DFT results

When Sc2Ti4Zn3N3 (space group C2/c) is calculated with r2SCAN, the Ti–N nearest-neighbor distance is 2.04 Å, the Sc–N nearest-neighbor distance is 2.25 Å and the shortest Zn–Zn distance is 2.65 Å.
When InAu<sub>2</sub>Y (space group No. 194) is calculated with r2SCAN, the shortest Au–Au distance is 2.85 Å, the Au–In nearest-neighbor distance is 2.85 Å and the Y–Au nearest-neighbor distance is 3.07 Å.